Calculated properties

Task: estimate the HISS result for H at an interstitial site of a-InGaSnZnO (In:Ga:Sn:Zn = 2:1:1:2) (number of atoms: 145, sample index: 1, Fermi level: CBM, reference: ½H2) (remark: a learned potential made the glass; the activation energy is too high, to judge by measurements on In-Ga-Zn oxides).
Answer: E_form,min + E_mig (long-range), charge +1 0.78 eV